Q: What does GGA-PBEsol give for NbLaBa2O6 [No. 12]?
A: The min. optical phonon freq. at Γ (imag. as negative) is 62.54 1/cm.

Task: estimate the SCC-DFTB (tight binding) result for Si-III (external pressure of 4.5 GPa).
Answer: min. optical phonon freq. at Γ (imag. as negative) 165.3 1/cm

Q: What does GGA-PBEsol give for ordered Mg0.5Zn0.5O [No. 8] (external pressure of 6 GPa)?
A: The min. optical phonon freq. at Γ (imag. as negative) is 102.3 1/cm.

Task: estimate the PET-OMat-S (machine-learned potential) result for Fe4Ni [Fmmm].
Answer: min. optical phonon freq. at Γ (imag. as negative) 51.06 1/cm